Computed values

When Sr2SiSe4 (space group Ama2) is calculated with r2SCAN+rVV10, the calculated Eg is 2.9 eV.
When CsLa2CuSe4 (space group Cmcm) is calculated with the study of doping limits (r2SCAN+rVV10, against HSE06's band edges), the n-type doping limit below the conduction band minimum is 0.17 eV, the p-type doping limit above the VBM is -0.02 eV and the lower of the two doping limits, each measured into the gap from its band edge is -0.02 eV.
When BaCaGaF7 (space group P2/c) is calculated with r2SCAN, the volume per atom is 14 Å³/atom.
When Zr5As2Te4 (space group R-3m) is calculated with r2SCAN+D4, the density is 6.86 g/cm3, the formation energy ΔEcp relative to the most competing phases is 14 meV/atom and the electronic density of states at the Fermi level N(EF) is 0.28 per eV per atom.